Calculated properties

Compound	Space group	experiment	Functional	Remark	Result
trigonal CoPt₂Ni₂Si₄	P3m1	-	SevenNet-0 (machine-learned potential)	-	elastic constant C44 4.48 GPa; ν_VRH 0.444
tetragonal Ba₂PbHf₃O₉	P4/mmm	-	SevenNet-0 (machine-learned potential)	-	elastic constant C44 79.69 GPa; ν_VRH 0.267; isotropic aggregate VP 5.704 km s⁻¹; polycrystalline transverse sound velocity 3.217 km s⁻¹; elastic-constant Debye temperature TD 435.2 K
tetragonal ordered Ca₀.₅Ba₀.₅ZrO₃	P4mm	-	rigid-ion Morse (force field)	doubtful	elastic constant C44 65.71 GPa; ν_VRH 0.273; isotropic aggregate VP 7.708 km s⁻¹; polycrystalline transverse sound velocity 4.307 km s⁻¹; elastic-constant Debye temperature TD 586.8 K
Cu3Ge	Pm-3m	-	GGA-PBE	-	elastic constant C44 48.95 GPa; ν_VRH 0.351; isotropic aggregate VP 4.603 km s⁻¹; polycrystalline transverse sound velocity 2.203 km s⁻¹; elastic-constant Debye temperature TD 314.2 K
hexagonal ordered Hg₀.₅Zn₀.₅Te	P6₃mc	-	Stillinger-Weber (force field)	-	elastic constant C44 13.70 GPa; ν_VRH 0.341; isotropic aggregate VP 3.179 km s⁻¹; polycrystalline transverse sound velocity 1.562 km s⁻¹; elastic-constant Debye temperature TD 166.4 K
rhombohedral AlBNAs	R3m	-	PET-OMAD-S (machine-learned potential)	-	elastic constant C44 66.05 GPa; ν_VRH 0.251; isotropic aggregate VP 7.873 km s⁻¹; polycrystalline transverse sound velocity 4.541 km s⁻¹; elastic-constant Debye temperature TD 649.3 K
tetragonal V₂WCrN₂	P4mm	-	PET-OMat-S (machine-learned potential)	-	elastic constant C44 101.8 GPa; ν_VRH 0.300; isotropic aggregate VP 6.861 km s⁻¹; polycrystalline transverse sound velocity 3.669 km s⁻¹; elastic-constant Debye temperature TD 556.6 K
hexagonal La₂MgPb	P6₃/mmc	-	MACE-MPA-0 (machine-learned potential)	-	elastic constant C44 13.90 GPa; ν_VRH 0.355; isotropic aggregate VP 2.846 km s⁻¹; polycrystalline transverse sound velocity 1.350 km s⁻¹; elastic-constant Debye temperature TD 142.8 K
trigonal Ga₆N₅P	P3m1	-	GFN1-xTB (tight binding)	-	elastic constant C44 33.28 GPa; ν_VRH 0.288; empirically predicted hardness HV 6.329 GPa; isotropic aggregate VP 5.365 km s⁻¹; polycrystalline transverse sound velocity 2.925 km s⁻¹; elastic-constant Debye temperature TD 396.8 K
Hf2NbC2N	I4mm	-	PET-MAD-S 1.6 (machine-learned potential)	-	elastic constant C44 125.6 GPa; ν_VRH 0.219; isotropic aggregate VP 6.310 km s⁻¹; polycrystalline transverse sound velocity 3.787 km s⁻¹; elastic-constant Debye temperature TD 548.1 K
rhombohedral Si₄Ge₅C	R3m	-	PET-MAD-S 1.6 (machine-learned potential)	-	elastic constant C44 49.38 GPa
rhombohedral WNbSi₂	R3̄m	-	PET-OMat-S (machine-learned potential)	-	elastic constant C44 111.8 GPa; ν_VRH 0.325; isotropic aggregate VP 5.407 km s⁻¹; polycrystalline transverse sound velocity 2.751 km s⁻¹; elastic-constant Debye temperature TD 360.7 K
tetragonal ordered Sn₀.₀₆₂₅Ge₀.₀₆₂₅Si₀.₈₇₅	P4̄m2	-	GFN1-xTB (tight binding)	-	elastic constant C44 50.98 GPa; ν_VRH 0.284; empirically predicted hardness HV 6.247 GPa; isotropic aggregate VP 7.151 km s⁻¹; polycrystalline transverse sound velocity 3.927 km s⁻¹; elastic-constant Debye temperature TD 460.9 K
Ru	Fm-3m	Ru (P63/mmc): longitudinal speed of sound = 6530 m/s, transverse speed of sound = 3668 m/s (polycrystal, 293 K); Ru (hcp, P63/mmc): Poisson's ratio = 0.25; Ru (hexagonal, P63/mmc): Debye temperature = 600 K	GGA-PBEsol	-	elastic constant C44 264.2 GPa; ν_VRH 0.252; isotropic aggregate VP 6.945 km s⁻¹; polycrystalline transverse sound velocity 3.999 km s⁻¹; elastic-constant Debye temperature TD 556.9 K
YGaN2	P4/mmm	-	GGA-PBEsol	-	elastic constant C44 102.5 GPa
tetragonal CaAl₂TiO₆	P4/mmm	-	rigid-ion Morse (force field)	-	elastic constant C44 54.90 GPa; ν_VRH 0.362; isotropic aggregate VP 8.338 km s⁻¹; polycrystalline transverse sound velocity 3.876 km s⁻¹; elastic-constant Debye temperature TD 603.3 K